[r2SCAN on r2SCAN+rVV10 geometries] HfO₂ (amorphous, 6.7 surface OH per nm²), surface Hf atom (bonded to 6 O, and to O of the adsorbate; 3.0 Å below the adsorbate-free surface's top heavy atom) beside intact adsorbed SiMe3(OH), areal coverage of 0.84 per square nanometer (remark: one small patch, and a learned potential made the glass): ground-state QTAIM charge of Hf = 2.68 e, QTAIM charge of Hf in the presence of the core hole, including the hole's charge = 2.83 e